Formula	System	Theory	Remark	Result
otherwise H-terminated Si(001)-2×1	band of the antisymmetric Ge-H stretch of GeH3 bonded to Ge (4 modes per cell) at the reacting site after the step Ge2H6(g) → GeH3* + GeH3* (at the two atoms of one dimer (bare Ge and bare Ge)), cell covering 2.4 square nanometres	r2SCAN+rVV10	the product may have lower forms	harmonic wavenumber of the band's lowest mode 2137 cm-1; harmonic wavenumber of the band's highest mode 2147 cm-1
amorphous SiO2 surface with 4.1 OH groups per nm²	band of the antisymmetric deformation of CH3 bonded to N (mixed with the umbrella of CH3 bonded to N; 8 modes per cell) at the reacting site after the step O-H* + SiMe2(NMe2)2 → O-SiMe(NMe2)2* + CH4, cell covering 1.5 square nanometres	r2SCAN+rVV10	such values missed their lab check in r2SCAN+rVV10; one small patch, and a learned potential made the glass; the product may have lower forms	harmonic wavenumber of the band's lowest mode 1467 cm-1; harmonic wavenumber of the band's highest mode 1517 cm-1
β-Si3N4(0001) with NH2 and NH coverages of 6.0 and 6.0 nm⁻²	band of the scissor of NH2 bonded to Si (5 modes per cell) at the reacting site before the step N-H* + Hf(NMe2)4 → N-Hf(NMe2)3* + HNMe2, cell covering 1.5 square nanometres	r2SCAN+rVV10	such values missed their lab check in r2SCAN+rVV10	harmonic wavenumber of the band's lowest mode 1522 cm-1; harmonic wavenumber of the band's highest mode 1535 cm-1; harmonic wavenumber (as seen by a field normal to the surface) 1535 cm-1; harmonic wavenumber (as seen by a field parallel to the surface) 1524 cm-1